{"compound": "GeSnSe4", "system": "sheet", "method": "DFT-PBE", "calculated E_gap [eV]": 0.27}
{"compound": "rhombohedral AlAgSSe", "space_group": "R3m", "system": "under biaxial strain of +3% in the (0001) plane", "method": "DFT-PBEsol", "calculated E_gap [eV]": 0.00}